DFT results

ReMoO6 (rhenium molybdenum oxide) (#191), +3% biaxial strain in the (10-10) plane, other dimensions held / GGA-PBEsol / average in-plane stress (tensile positive): 12.80 GPa
Ge2Ga2Te5 (#164), +2.4% biaxial strain in the (0001) plane / LDA / average in-plane stress (tensile positive): 1.722 GPa
K2Si2O5 (#88), +2% biaxial strain in the (110) plane / GGA-PBEsol / average in-plane stress (tensile positive): 1.429 GPa
CrPt2CoO4 (chromium platinum cobalt oxide) (#12), +1.5% biaxial strain in the (001) plane, other dimensions held / GGA-PBEsol / average in-plane stress (tensile positive): 9.074 GPa
Hf2NiCu intermetallic (#38), -0.5% biaxial strain in the (001) plane / GGA-PBEsol (remark: doubtful) / average in-plane stress (tensile positive): -1.104 GPa
Au2SrSnO4 (gold strontium tin oxide) (#164), +3.6% biaxial strain in the (10-10) plane, other dimensions held / LDA / average in-plane stress (tensile positive): 8.183 GPa
Ba2ZrTiO6 (P4/mmm), +2.4% biaxial strain in the (001) plane, other dimensions held / GGA-PBEsol / average in-plane stress (tensile positive): 8.657 GPa
emplectite (CuBiS2), +2.4% biaxial strain in the (001) plane / GGA-PBE (remark: doubtful) / average in-plane stress (tensile positive): 1.411 GPa
Zn3TeO6 (#146), -3.6% biaxial strain in the (0001) plane / GGA-PBEsol / average in-plane stress (tensile positive): -13.06 GPa
Ga4AsSb3 (R3m), +1.5% biaxial strain in the (0001) plane / PBE+D3(BJ) / average in-plane stress (tensile positive): 1.637 GPa
MnFeNi6 intermetallic (#123), +0.5% biaxial strain in the (100) plane / GGA-PBE (remark: doubtful) / average in-plane stress (tensile positive): 1.249 GPa
alpha-Si3N4 (#159), +2.4% biaxial strain in the (11-20) plane / GGA-PBE / average in-plane stress (tensile positive): 10.40 GPa
Cu3PS4 (Pm), -1.6% biaxial strain in the (001) plane / GGA-PBEsol (remark: doubtful) / average in-plane stress (tensile positive): -2.942 GPa
ordered CdSn2S1.5Se1.5 (#10), +3% biaxial strain in the (100) plane, other dimensions held / GGA-PBEsol / average in-plane stress (tensile positive): 3.553 GPa
NaSb3O9 (#191), +2% biaxial strain in the (0001) plane, other dimensions held / GGA-PBE / average in-plane stress (tensile positive): 6.144 GPa
AuCu3Sn4 intermetallic (#12), -2.25% biaxial strain in the (001) plane / GGA-PBEsol (remark: doubtful) / average in-plane stress (tensile positive): -3.942 GPa